First-principles data

At the DFT-PBEsol level, AlCo2Zr2 (space group Immm, orthorhombic) shows an electronic density of states near the Fermi level (within about 0.2 eV) of 0.948 states/eV per atom, an arithmetic mean of the Voigt and Reuss shear moduli of 48.39 GPa, a Hill-averaged Young's modulus of 131.7 GPa, a polycrystalline Poisson's ratio ν (Hill average) of 0.361, an aggregate compressional wave velocity V_P of 5.635 km/s and a polycrystalline transverse sound velocity of 2.628 km/s. According to DFT-r2SCAN, the (11-20) surface plane of PtCoGe4 (space group R-3m, rhombohedral) (8.1 Å slab) has an electronic density of states near the Fermi level (within about 0.2 eV) of 0.523 states/eV per atom. At the DFT-PBEsol level, the (100) surface of TiWCu (space group P4/nmm) (6.3 Å film) shows an electronic density of states near the Fermi level (within about 0.2 eV) of 1.075 states/eV per atom. At the r²SCAN+SOC level, the (311) surface plane of Sn2Ir (space group Fm-3m, cubic) (5.7 Å slab) shows an electronic density of states near the Fermi level (within about 0.2 eV) of 0.526 states/eV per atom.